First-principles data

[HSE] Y4Se3S (space group Pm-3m), neutral S-on-Se antisite, 32-atom cell: density of states within about 0.4 eV of the Fermi energy = 0.430 states/eV per atom
[r2SCAN+D3(BJ)] ScAu2Al (space group Fm-3m), neutral Al-on-Sc antisite, 32-atom cell: density of states within about 0.4 eV of the Fermi energy = 0.388 states/eV per atom